Simulation summary

amorphous In-Ga-Zn-O (In:Ga:Zn = 4:1:1), In atom (with a share of the trapped electrons; neighbours O at 2.08, 2.13, 2.27 and 2.44 Å; nearest metal In at 2.90 Å; 1.73 Å from the defect) at an O vacancy (charge 0; the missing O was bonded to 3 In; nearest metals In at 1.7 Å, In at 2.1 Å, In at 2.5 Å, In at 3.1 Å and In at 3.1 Å) by LAK ΔSCF on r²SCAN geometries (remark: not checked against measurements; a learned potential made the glass; it may ionize in a larger cell) => core-level In 3d binding-energy shift (relative to its element's mean in the defect-free film) -0.27 eV
amorphous In-Ga-Zn-O (In:Ga:Zn = 3:2:1), In atom (with a share of the trapped electrons; neighbours O at 2.11, 2.22 and 2.25 Å; nearest metal In at 2.92 Å; 2.64 Å from the defect) at interstitial H (charge -1; as a hydroxyl; nearest metals Ga at 2.3 Å, Ga at 2.5 Å, In at 2.6 Å, In at 3.1 Å and In at 3.2 Å) by r²SCAN ΔSCF (remark: not checked against measurements; a learned potential made the glass; metals trap two of the electrons, and in HSE06 such forms are almost never as stable as charge +1; includes a lasting rearrangement of the glass; without the cell's charged background, about 0.2 eV higher per unit of positive charge) => core-level In 3d binding-energy shift (relative to its element's mean in the defect-free film) -0.24 eV